First-principles data

Calculations on a (110)-oriented Ca2YAg surface (P4mm) (12.9 Å thick film) with DFT-r2SCAN yield a theoretical band gap of 0.00 eV.
With DFT-r2SCAN, we obtain for a neutral cobalt-on-nickel antisite defect (Co_Ni) in CoNi (P-3m1) (supercell size: 36 atoms) a density of states within about 0.4 eV of the Fermi level of 0.845 states/eV per atom, a spin polarisation near the Fermi level of -64.87 %, a net spin moment of the cell of 45.67 μB and a largest spin moment on one atom of 1.929 μB.
With MS0, we obtain for a cadmium-for-bismuth substitution (Cd_Bi) (site 2 of 2) in rhombohedral barium bismuthate (R-3) (site fraction 1/6) a theoretical widest gap near the Fermi level of 0.463 eV and a theoretical gap between filled and empty levels of 0.000 eV.
Calculations on a phosphorus-for-selenium substitution (P_Se) in Be4SeTe3 (P-4m2) (site fraction 1/8) with TPSS (remark: doubtful: it includes the strain energy of another functional's geometry) yield a substitution energy of 1.76 eV.
Calculations on Be6NiZn (R-3m) with DFT-PBEsol yield a bulk modulus of 140 GPa.
Calculations on Nb substituting for V in SrVSi2O7 (P21/m) (1 in 4) with DFT-PBEsol (remark: doubtful: it relaxed to a cell whose proportions differ from the given one's by over 8%) yield a net spin moment of the cell of 2 μB and a largest spin moment on one atom of 0.734 μB.
Calculations on Cs2SnCl3Br (I4mm) with DFT-r2SCAN yield an electron effective mass of 0.27 m_e.
With DFT (LDA), we obtain for CsMnTe2 (P-1) a theoretical gap between filled and empty levels of 0.064 eV.
Calculations on Sc4Zn3Si (R-3m) with DFT-HSE06 yield a density of states within about 0.2 eV of the Fermi level of 0.476 states/eV per atom.
With DFT-PBEsol, we obtain for a (100)-oriented IrPtNi2Al4 surface (I4mm) (6.1 Å thick film) a surface energy of 1.81 J/m2.
Calculations on the (110) surface of Fe3AlSi2 (P4/mmm) (5.8 Å film) with DFT-r2SCAN (remark: doubtful) yield a mean distance to the nearest neighbour of 2.375 Å, a distance between the film's outermost nuclei of 4.111 Å and a shortest distance between two atoms of 2.341 Å.
Calculations on a carbon-for-phosphorus substitution (C_P) (site 1 of 2) in MgSb2P2O10 (P1) (site fraction 1/6) with DFT-HSE06 (remark: doubtful) yield a largest spin moment on one atom of 0.178 μB.
With WC, we obtain for a molybdenum-for-zirconium substitution (Mo_Zr) (5-fold site) in Zr4N3 (P-1) (site fraction 1/16) a density of states within about 0.4 eV of the Fermi level of 0.422 states/eV per atom.
With r2SCAN+D3(BJ), we obtain for an arsenic-for-selenium substitution (As_Se) in GaPSe4 (P-42c) (site fraction 1/32) a net spin moment of the cell of 1 μB and a largest spin moment on one atom of 0.179 μB.
With PET-OMAD-S (machine-learned potential), we obtain for a neutral palladium-on-indium antisite defect (Pd_In) (next to 6 In, 6 Pd and 1 Pt) in PtPd3In4 (R3) (relative to the pure elements, supercell of 32 atoms) a formation energy of 0.92 eV.
Calculations on neutral oxygen at an interstitial site (O_i) in Zr2Ta3WC6 (P-3m1) (relative to the pure elements, supercell of 36 atoms) with DFT-PBEsol yield a formation energy of 1.36 eV.
Calculations on a neutral Cr vacancy in CrAs2 (Pnn2) (36-atom cell) with DFT-PBEsol (remark: doubtful: the moment doesn't fit the electron count, so bands are partly filled on this k-mesh) yield a net spin moment of the cell of 2.532 μB and a largest spin moment on one atom of 2.371 μB.
With DFT-r2SCAN, we obtain for Ag8In3 (C2/m) a formation energy of -0.05 eV/atom.
With DFT-PBEsol, we obtain for HfIr3 (Pm-3m) (remark: doubtful) a density of states within about 0.4 eV of the Fermi level of 0.708 states/eV per atom.
Calculations on an antimony-for-sulfur substitution (Sb_S) in CrAg3S4 (I-42m) (site fraction 1/16) with DFT-PBEsol yield a density of states within about 0.4 eV of the Fermi level of 0.386 states/eV per atom, a spin polarisation near the Fermi level of 49.24 %, a net spin moment of the cell of 4.24 μB and a largest spin moment on one atom of 1.352 μB.
Calculations on a neutral Sc vacancy in ScAsS (P4/nmm) (48-atom cell, from the pure elements) with r2SCAN+D3(BJ) (remark: doubtful) yield a formation energy of 6.97 eV.
Calculations on UV2O6 (P-31m) with DFT-r2SCAN yield a largest spin moment on one atom of 1.158 μB.
Calculations on a sulfur-for-tellurium substitution (S_Te) in NaCl-type gallium telluride (site fraction 1/27) with DFT-r2SCAN (remark: doubtful) yield a substitution energy of -0.32 eV.
Calculations on a neutral indium-on-barium antisite defect (In_Ba) in BaInCrF6 (P3m1) (supercell size: 54 atoms) with DFT-PBEsol yield a net spin moment of the cell of 17 μB and a largest spin moment on one atom of 2.403 μB.